DFT results

When Sn3Ge5Si2O20 in Cmm2 is calculated with r2SCAN meta-GGA, the theoretical density is 6.20 g/cc, the ΔE vs. competing phases is 90 meV per atom and the cohesive energy per atom is 5.16 eV/atom. We ran strained cells' stresses (r²SCAN) on Cd₄Sb₄AsP₃ in C2 (temperature: 600, bands: hse06, carriers: electrons, doping: 19) and found that its P-wave modulus (AMSET input) is 73 GPa. When Na2Cd3SnO6 in Fddd is calculated with r2SCAN meta-GGA, the enthalpy of formation is -1.58 eV/atom. We ran HSE06 hybrid DFT on AlZrO2N in P63/mmc and found that its enthalpy of formation is -2.56 eV/atom. We ran DFT (PBEsol) on V2GaB in P63/mmc and found that its K0 is 171 GPa. When CsZr2Ti3NbO13 in P-1 is calculated with r²SCANh, the computed band-gap energy is 4.55 eV. We ran an index that was given by hand on Gd₂RuN₃ in Immm (gap: HSE06, wavelength: 193, period: 100, width: 30, height: 150) (remark: with an index that was given by hand) and found that its wire grid polarizer contrast ratio at 193 nm is 42.0 dB, its transmission of the wire grid at 193 nm is 27 %, its refractive index n of the film at 193 nm is 2.25 and its film extinction coefficient at 193 nm is 1.26. When PbLuMn₂Te₈ in Amm2 is calculated with r²SCAN+rVV10, the theoretical density is 6.52 g/cc, the ΔE vs. competing phases is 102 meV per atom, the cohesive energy per atom is 3.39 eV/atom and the electronic density of states at the Fermi level N(EF) is 0.32 per eV per atom. When ZrN in R3̄m is calculated with r²SCAN+rVV10, the total magnetic moment per atom is 0.00 μB/atom. When CaSn3S4 in R-3m is calculated with r2SCAN meta-GGA, the total magnetic moment per atom is 0.00 μB/atom. We ran HSE06 hybrid DFT on BaGa₂Si₄ in Cmc2₁ and found that its computed band-gap energy is 0.00 eV. We ran Meep, on r²SCAN on Ag₄Au₃Cd₄ in Immm and found that its wire grid polarizer contrast ratio at 248 nm is 11.2 dB and its transmission of the wire grid at 248 nm is 35 %. We ran r2SCAN meta-GGA on the PaSn₄ (121) surface in I4/m and found that its E_vac − EF is 3.86 eV. When Cr₃Co₂SiN in Fd3̄m is calculated with DFT (PBEsol), the K0 is 254 GPa. We ran r²SCAN, of the electrons alone, at long wavelengths on Ca₂Sn₃O₈ in R3̄m and found that its RI is 1.851 and its Δn is 0.122. When ScCu₃Ga₂ in P3̄m1 is calculated with r2SCAN meta-GGA, the ⟨ε2^inter⟩ (λ = 800–2500 nm) is 44.8, the mean absorption cross section per unit volume of a small sphere in water at wavelengths from 700 to 1350 nm is 3.9 μm² per μm³ and the mean absorption cross section per unit volume of a small sphere in water at wavelengths from 400 to 700 nm is 23.2 μm² per μm³. When KBa₁₁Ru₃OsH₂₄O₃F in Pm is calculated with HSE06 hybrid DFT, the computed band-gap energy is 3.29 eV. When Y₅Ge₂Te₂ in Cmce is calculated with r²SCAN+rVV10, the enthalpy of formation is -1.23 eV/atom. We ran r2SCAN meta-GGA on Sr₃LaAgMn₂O₉ in P321 and found that its K0 is 123 GPa. We ran a fit to the RPA's screening (on r²SCAN's bands) on chalcopyrite BeSiAs₂ in I4̄2d and found that its screening wavenumber is 1.24 Å⁻¹. When the MoB₄ (202̄1) surface in P6₃/mmc is calculated with r2SCAN meta-GGA, the E_vac − EF is 5.18 eV. When K₂Co₄AsTe₃ in Amm2 is calculated with r2SCAN meta-GGA, the volume per atom is 24.1 Å³ per atom. When CaTaB4 in P6/mmm is calculated with the bands' velocities (r²SCAN, with PBEsol's spin-orbit correction), the bare plasma frequency from the r2SCAN functional, after any correction for spin-orbit effects is 4.54 eV. We ran DFT (PBEsol) on HfCo₈ in I4/mmm and found that its electrical resistivity due to phonon scattering at 300 K along the least resistive direction is 10.44 μΩ·cm, its mean current spin polarization ⟨P⟩ (e-ph scattering only) is 87 %, its magnitude of the average transport spin polarization (electron–phonon scattering only) is 87 % and its highest spin polarisation of the phonon-limited conductivity along any direction is 92 %.